Computed values

When Cr3NiS6 [R-3, No. 148] is calculated with r²SCAN, the maximum ρλ over the transport axes is 35.8 ×10⁻¹⁶ Ω m² and the degree of spin polarization of the current is 7 %.
We ran r²SCAN on Rh9Y3GeB2 [P-3m1, No. 164] and found that its maximum ρλ over the transport axes is 29.0 ×10⁻¹⁶ Ω m² and its degree of spin polarization of the current is -43 %.
We ran r²SCAN on YAu8In2 [C2/m] and found that its maximum ρλ over the transport axes is 21.1 ×10⁻¹⁶ Ω m².
When RuMn4Cr [C2, No. 5] is calculated with r²SCAN, the maximum ρλ over the transport axes is 50.7 ×10⁻¹⁶ Ω m².
When MnVSi [P-62m, No. 189] is calculated with r²SCAN, the maximum ρλ over the transport axes is 32.1 ×10⁻¹⁶ Ω m².
We ran r²SCAN on Cu3RhCa3 [C2/m, No. 12] and found that its maximum ρλ over the transport axes is 32.1 ×10⁻¹⁶ Ω m².
When BaLa2Te3 [Immm] is calculated with r2SCAN+rVV10, the maximum ρλ over the transport axes is 26.2 ×10⁻¹⁶ Ω m².
When LaFeNi3Cu [P-6m2] is calculated with r²SCAN, the maximum ρλ over the transport axes is 18.7 ×10⁻¹⁶ Ω m² and the degree of spin polarization of the current is 23 %.